Calculated properties

We ran GGA-PBEsol on KSrBr3 in Cmcm (remark: without LO-TO splitting) and found that its ω$_{max}$(Γ) is 156 cm-1.
We ran r2SCAN meta-GGA on a neutral vacant Pd site (VPd) (site 5 of 5) in tetragonal In1 Pd14 Zr1 in P4/mmm (cell size N$_{atoms}$ = 32) and found that its average DOS within approximately ±0.4 eV of the Fermi level is 0.935 states/eV per atom.
We ran PET-OMAD-S (machine-learned potential) on monoclinic Al1 As3 Ga1 In4 N3 in Cm and found that its compression modulus is 82 GPa.
When Na at the Ca position (NaCa) in tetragonal Ca1 Se2 Y1 in P4/mmm (site fraction 1/8) is calculated with GGA-PBEsol, the energy of substitution is 0.9 eV.
We ran r2SCAN meta-GGA on CuAg2Ni3O6 in C2/m and found that its mean Cu–neighbor distance (2 nearest neighbors) is 1.855 angstrom and its mean Ag–neighbor distance (2 nearest neighbors) is 2.054 angstrom.
When a neutral V vacancy (site 2 of 3) in Ti5V3C4 in Cm (36-atom cell) is calculated with r2SCAN meta-GGA, the average outward breathing displacement of the defect's nearest neighbours is 0.093 angstrom and the maximum host-atom displacement is 0.112 angstrom.
We ran r2SCAN+SOC on La3Pd2Si2N3 in I4/mmm and found that its average DOS within approximately ±0.2 eV of the Fermi level is 0.374 states/eV per atom.
We ran HSE06 hybrid DFT on the (10$\bar{1}$1) surface plane of rhombohedral Cr1 Ta12 in R$\bar{3}$m (13.8 Å slab) (remark: doubtful: it includes the strain energy of another functional's geometry) and found that its γ$_{surf}$ is 2.6 J/m2.
When K at the Ba position (KBa) in tetragonal Ba1 Gd2 O5 Pd1 in P4/mbm (site fraction 1/4) is calculated with GGA-PBEsol, the a is 6.560 angstrom, the lattice parameter c is 5.815 angstrom, the doped-site bond distance d$_{avg}$, averaged over the 14 nearest neighbours is 3.072 angstrom and the relative change in volume per atom is -0.113 %.
We ran TASK on the (101) surface plane of tetragonal tristrontium aluminate (Sr$_{3}$Al$_{2}$O$_{6}$) in I4/mmm (3.7 Å slab) and found that its electron affinity χ is 0.3 eV.
We ran PBEsol+DMFT on monoclinic Al5 Cr2 Hf1 in C2/m and found that its highest long-lived on-site d-electron moment in the paramagnetic (PM) phase is 0.617 μ_B and its max. d-shell μ$_{inst}$ is 2.129 μ_B.
We ran HISS on monoclinic ordered ZrW$_{0.5}$Mo$_{0.5}$C$_{2}$ in P2/m and found that its average DOS within approximately ±0.4 eV of the Fermi level is 0.229 states/eV per atom.